Within harmonic transition-state theory on RPBE//rev-vdW-DF2, the elementary step CHNH* + * → HCN* + H* on Rh(111) is found to have a log10 of the rate constant of the forward reaction in s⁻¹ at 200 °C of 3.0, a log10 of the rate constant of the forward reaction in s⁻¹ at 300 °C of 4.9, a log10 of the rate constant of the forward reaction in s⁻¹ at 400 °C of 6.2 and a log10 of the reverse rate constant in s⁻¹ at 300 °C, per site at unit coverages of 4.8.